Computed values

## Mg3Y2Cu2 (Cmmm)
r²SCAN results
volume per atom: 22.3 A^3/atom

## La6IrRhO14 (C2/m)
MACE-MPA-0 (machine-learned potential) results
volume per atom: 14.6 A^3/atom

## AgCuAu2Sn2 (Immm)
GGA-PBEsol results
volume per atom: 18.7 A^3/atom

## Ba3Sr5Mg (Imm2)
r²SCAN results
volume per atom: 53.7 A^3/atom

## WMoIrAg (Pmm2)
r²SCAN+SOC results
volume per atom: 15.5 A^3/atom

## Cd4ZnS3Se2 (Cm)
r²SCAN results
volume per atom: 25.4 A^3/atom

## Y4Co4InGa (C2)
GGA-PBEsol results
volume per atom: 18.4 A^3/atom

## W2CoRuCu3Ni (C2/m)
GAM results
volume per atom: 13.0 A^3/atom